GGA-PBEsol gives Ge3 Si2 Sn1 (010) [Imm2, orthorhombic] (6.1 Å film with H-terminated surfaces) an electron affinity of 3.4 eV. HSE06@PBE gives neutral Zr on the Hf site (Zr_Hf) in Hf1 S6 Zr2 [P-3m1, trigonal] (36-atom host supercell) a theoretical widest gap near the Fermi level of 1.844 eV and a theoretical gap between filled and empty levels of 1.844 eV. r²SCAN predicts that neutral O at an interstitial site (O_i) in wurtzite AlN [P63mc, hexagonal] (48-atom supercell, referenced to the pure elements) has a formation energy of 1.5 eV. r²SCAN predicts that the (010) surface of MgZn3O4 [Cm] (4.9 Å film) has an electron affinity of 3.7 eV.